Simulation summary

## Pt2NiCu3 in C2/m, (1 0 0) facet, film thickness 15.6 Å
HSE06 results
theoretical band gap Eg: 0.00 eV

## Sc3Ag2Ga4 in C2/m, (0 0 1) facet, film thickness 14.5 Å
r²SCAN results
theoretical band gap Eg: 0.00 eV

## RbKAg2Te2 in P-3m1, (11-20) facet, film thickness 11.8 Å
HSE06 results
theoretical band gap Eg: 2.02 eV

## Zr2In in C2/m
HSE06 results
theoretical band gap Eg: 0.00 eV

## InGaSSe in P2/m, (1 0 0) facet, film thickness 18.9 Å
PBEsol results
theoretical band gap Eg: 0.00 eV

## LiZrSe2, film with its surfaces parallel to the (11-20) planes, thickness t ≈ 11 Å
MGGAC results
theoretical band gap Eg: 0.00 eV

## Y2Te3 in Fddd, (1 0 0) facet, film thickness 8.6 Å
AM05 results
theoretical band gap Eg: 0.88 eV

## Pt2CuIn in I4/mmm, (1 0 0) facet, film thickness 4.0 Å
HSE12s results
theoretical band gap Eg: 0.00 eV

## LaSb2 in P21/c, (0 1 0) facet, film thickness 7.3 Å
HISS results
theoretical band gap Eg: 0.00 eV
measured: bulk LaSb2 (Cmce): band gap = 0 eV (a metal, no gap)

## Ru2Al3Ga in C2
WC results
remark: doubtful: the gap is so narrow that the bands may be crossed or inverted
theoretical band gap Eg: 0.08 eV

## rock salt NpAs, (0 0 1) facet, film thickness 11.4 Å
PBEsol+SOC results
theoretical band gap Eg: 0.00 eV

## Pb3SnS4 in C2/m, (0 1 0) facet, film thickness 8.3 Å
r²SCAN+SOC results
theoretical band gap Eg: 1.06 eV

## IrNi3B2 in C2/m
HSE06 results
theoretical band gap Eg: 0.00 eV

## HfPt2Se3Te3 in Cm, free-standing 2D crystal, layer count 2
rVV10 results
remark: doubtful: the gap is so narrow that the bands may be crossed or inverted
theoretical band gap Eg: 0.02 eV

## Ca3IrIn3Ge2 in P-62m, (10-10) facet, film thickness 12.6 Å
HSE06 results
theoretical band gap Eg: 0.00 eV

## Sr2Ca6Ir in Fm-3m
HSE06 results
theoretical band gap Eg: 0.00 eV